{"formula": "orthorhombic Hf2PdPt3Au2", "sg": "C222, No. 21", "xc": "r2SCAN", "avg. distance from Pt to its 12 NNs [Å]": 2.865}